AlTe (Fm-3m, No. 225), +1.5% strain along the [001] axis, no transverse cell relaxation; DFT-r2SCAN; lowest optical phonon at the zone centre (negative if imaginary) 80.39 cm⁻¹
Rb2PbSe2O8 (R-3m); DFT-r2SCAN; mean electron mass 0.60 m_e
Ge5SSe2Te2 (R3m, No. 160), +2% (0001) biaxial strain; PET-OMat-S (machine-learned potential); volume 25.4 Å³/atom
BaCuO4 (P-1); DFT (LDA); volume 13.4 Å³/atom